InGa₅As₄Sb₂ (space group Pmm2), Si-for-Ga substitution (site 3 of 5), on 1 of 10 sublattice sites
functional: PBEsol
substitutional energy: 1.14 eV

V₅S₄ (space group I4/m), P-for-S substitution, on 1 of 12 sublattice sites
functional: PET-OMAD-S (machine-learned potential)
substitutional energy: 0.47 eV

SnPtO4, neutral O vacancy (next to 1 Pt and 2 Sn) in a sheet, 36-atom cell
functional: r2SCAN+D3(BJ)-ATM
remark: doubtful
conduction band minimum below the vacuum level: 5.33 eV

2H-YCuO₂, Bi-for-Cu substitution, on 1 of 8 sublattice sites
functional: r2SCAN+D3(BJ)
remark: doubtful: the moment doesn't fit the electron count, so bands are partly filled on this k-mesh
M_tot per cell: 1.774 μ_B
maximum spin magnetic moment on a single atom: 0.240 μ_B

Mg₂LaPt (space group Cmcm)
functional: SOGGA
DOS within ~0.4 eV of EF: 0.562 states/eV per atom

VPd3 (space group Pm-3m), Lu substituting for V, 1 in 8
functional: SevenNet-0 (machine-learned potential)
substitutional energy: -2.93 eV

Co₂PtNi₂ (space group R3̄m), (101̄1) facet, 8.9 Å thin film
functional: r2SCAN
⟨dNN⟩: 2.426 Å
height difference between the highest and lowest nuclei in the film: 7.880 Å
min. internuclear distance: 2.354 Å

HfCo4Al3 (space group P4/mmm), Nb substituting for Hf, 1 in 4
functional: PBEsol
DOS within ~0.4 eV of EF: 0.587 states/eV per atom
electron spin polarization in an energy window around EF: 17.71 %
M_tot per cell: 4.42 μ_B
maximum spin magnetic moment on a single atom: 0.326 μ_B

CuIn₄ (space group P4/nbm), (001) facet, 11.5 Å thin film
functional: SG4
remark: doubtful: it includes the strain energy of another functional's geometry
surface energy per unit area: 0.54 J m⁻²

Sr₃HfFe₂O₉ (space group P3̄m1)
functional: PBEsol
remark: doubtful: the moment doesn't fit the electron count, so bands are partly filled on this k-mesh
DOS within ~0.4 eV of EF: 0.303 states/eV per atom
electron spin polarization in an energy window around EF: -22.10 %
maximum spin magnetic moment on a single atom: 2.333 μ_B

Na5CuO2S (space group P4/mmm), Ag substituting for Cu, 1 in 4
functional: PBEsol
substitutional energy: 0.71 eV

4H-ZnS, vanadium-for-Zn substitution (site 2 of 2), on 1 of 16 sublattice sites
functional: r2SCAN
M_tot per cell: 3 μ_B
maximum spin magnetic moment on a single atom: 2.390 μ_B